DFT-PBEsol run on CoFe4 (C2/m) (remark: doubtful) finished: DOS within ~0.4 eV of E_F = 1.518 states/eV per atom, near-E_F spin polarization = 1.48 %, maximum zone-centre vibrational frequency of the computational cell = 282.1 cm-1, highest spin magnetic moment among all atomic sites = 1.348 Bohr magnetons
HSEsol run on TiNbGe2As2 (P4mm) finished: DOS within ~0.4 eV of E_F = 0.228 states/eV per atom
DFT (r2SCAN) run on tetragonal Sc4TiNbIn6 (I4/mmm, #139) (remark: doubtful: two programs disagree under PBEsol) finished: DOS within ~0.4 eV of E_F = 0.535 states/eV per atom
DFT (r2SCAN) run on tetragonal Y4Rh4PbSi3 (I4mm, #107) finished: DOS within ~0.4 eV of E_F = 0.663 states/eV per atom, maximum zone-centre vibrational frequency of the computational cell = 323.1 cm-1, ΔE_mix vs. P4/nmm YRhSi and P4/nmm YRhPb = 47.12 meV/atom
AM05 run on tetragonal Mn3GaN (manganese gallium nitride) (P-4m2, #115), fixed Mn3AgN cell finished: DOS within ~0.4 eV of E_F = 0.907 states/eV per atom, highest spin magnetic moment among all atomic sites = 2.365 Bohr magnetons [measured: unstrained Mn3GaN (cubic, Pm-3m): ordered moment = 2.34 μB (for Mn, 4.2 K)]
HISS run on trigonal Ga6N2P3As (P3m1, #156) finished: DOS within ~0.4 eV of E_F = 0.022 states/eV per atom
DFT (r2SCAN) run on orthorhombic Mn6Al2GaSi3 (Immm, #71) finished: DOS within ~0.4 eV of E_F = 0.435 states/eV per atom, near-E_F spin polarization = -29.91 %, maximum zone-centre vibrational frequency of the computational cell = 368.4 cm-1, highest spin magnetic moment among all atomic sites = 2.588 Bohr magnetons, ΔE_mix vs. I4/mmm Mn2AlSi and I4/mmm Mn2GaSi = -0.977 meV/atom
LAK run on trigonal TiMoGeC3 (P3m1, #156), fixed TiMoSiC3 cell finished: DOS within ~0.4 eV of E_F = 0.152 states/eV per atom
LAK run on CoSn2 (Fm-3m) finished: DOS within ~0.4 eV of E_F = 0.613 states/eV per atom
rVV10 run on rhombohedral Sn3STe5 (R3, #146) finished: DOS within ~0.4 eV of E_F = 0.598 states/eV per atom, maximum zone-centre vibrational frequency of the computational cell = 192.8 cm-1
r2SCAN+SOC run on orthorhombic TaW2Ti (Imm2, #44) finished: DOS within ~0.4 eV of E_F = 0.872 states/eV per atom
r2SCAN+SOC run on monoclinic Y4HfZrN6 (C2/m, #12), biaxially strained by -2.4% in the (001) plane finished: DOS within ~0.4 eV of E_F = 0.182 states/eV per atom, E_strained − E_unstrained = 22.43 meV/atom, average in-plane stress (σ_xx + σ_yy)/2 (tensile > 0) = -11.47 GPa
AM05 run on orthorhombic V6Mo3MnCr2 (Cmmm, #65), ε_[010] = -1.2%, uniaxial finished: DOS within ~0.4 eV of E_F = 0.787 states/eV per atom
GAM run on orthorhombic Lu2HfC2 (Immm, #71) finished: DOS within ~0.4 eV of E_F = 0.420 states/eV per atom
LDA (VWN) run on 1T-titanium(IV) telluride (P-3m1, #164) finished: DOS within ~0.4 eV of E_F = 0.559 states/eV per atom
rMS-RPBEl run on trigonal InAl5P4Bi2 (P3m1, #156) finished: DOS within ~0.4 eV of E_F = 0.183 states/eV per atom
DFT (LDA) run on Au4Al2Sn3BiSb2 (I-42m) finished: DOS within ~0.4 eV of E_F = 0.385 states/eV per atom
BLYP run on cubic NiS (nickel sulphide) (Fm-3m, #225) finished: DOS within ~0.4 eV of E_F = 0.817 states/eV per atom, maximum zone-centre vibrational frequency of the computational cell = 265.5 cm-1
hybrid DFT (HSE06) run on tetragonal La5Cu (P4/mmm, #123) finished: DOS within ~0.4 eV of E_F = 1.205 states/eV per atom, maximum zone-centre vibrational frequency of the computational cell = 105.3 cm-1
r2SCAN+SOC run on CaYIr2Rh2 (Imm2) finished: DOS within ~0.4 eV of E_F = 0.738 states/eV per atom, ΔE_mix vs. F-43m CaYIr4 and F-43m CaYRh4 = -12.09 meV/atom
DFT (r2SCAN) run on monoclinic SrMg2In3Pd2 (Cm, #8) finished: DOS within ~0.4 eV of E_F = 0.420 states/eV per atom, maximum zone-centre vibrational frequency of the computational cell = 332.3 cm-1, ΔE_mix vs. Immm SrMg5Pd2 and Immm SrIn5Pd2 = -69.82 meV/atom
DFT (r2SCAN) run on Pb5Ge4Si3 (P3m1) finished: DOS within ~0.4 eV of E_F = 0.275 states/eV per atom
r2SCAN+rVV10 run on TaNi6Si4 (P-6m2) finished: DOS within ~0.4 eV of E_F = 0.443 states/eV per atom
TM run on orthorhombic SrCu3S4 (Cmmm, #65) finished: DOS within ~0.4 eV of E_F = 0.318 states/eV per atom